We ran HSE06 on the Pd_Ir defect in cubic IrAs3 (No. 204) (1/8 substitution) (remark: doubtful: it includes the strain energy of another functional's geometry) and found that its substitutional energy is 1.92 eV. We ran r²SCAN on the P_N defect in trigonal In3Y9N2 (No. 164) (1/4 substitution) and found that its substitutional energy is 1.52 eV. We ran r2SCAN+D3(BJ) on the Te_S defect (site 2 of 3) in monoclinic TiS3 (No. 11) (1/24 substitution) and found that its substitutional energy is 0.95 eV. We ran PBEsol on the As_Ge defect (next to 4 Ge) in orthorhombic Ge3Si (No. 25) (1/24 substitution) and found that its substitutional energy is 0.44 eV.